{"compound": "diffusion of the interstitial C along the Σ3 (112)[1-10] symmetric tilt grain boundary in CsCl-type NiAl", "method": "RPBE", "remark": "not checked against measurements", "energy change on moving the defect from bulk NiAl to the boundary (negative if energetically favourable) [eV]": -0.97}
{"compound": "diffusion of the Ni self-interstitial along the metastable form of the coincidence interface of NiAl(110) with N-terminated wurtzite AlN(000-1)", "system": "matched at 8:11 surface cells, rotated by 12.4°, AlN strained by 3.7% and -2.7%", "method": "RPBE", "remark": "the same calculation in r2SCAN missed its lab check; an idealized interface; the defect's lowest form includes an antisite, and might come apart; the clean interface may be only metastable", "energy change on moving the defect from bulk NiAl to the boundary (negative if energetically favourable) [eV]": -3.29}
{"compound": "diffusion of the Ni vacancy along the coincidence interface of NiAl(110) with bcc Ta(110)", "system": "matched at 2:3 surface cells, rotated by 0°, Ta strained by 0.1% and 0.1%", "method": "r2SCAN", "remark": "this method missed its lab check; an idealized interface", "energy change on moving the defect from bulk NiAl to the boundary (negative if energetically favourable) [eV]": 0.00}
{"compound": "diffusion of the Al self-interstitial along the coincidence interface of NiAl(110) with two sheets of graphene", "system": "9:20 surface unit cell match, twist angle 30°, graphene strain 0.8% and -1.2%", "method": "rev-vdW-DF2", "remark": "the same calculation in r2SCAN missed its lab check; an idealized interface; the defect's lowest form includes an antisite, and might come apart", "energy change on moving the defect from bulk NiAl to the boundary (negative if energetically favourable) [eV]": -4.32}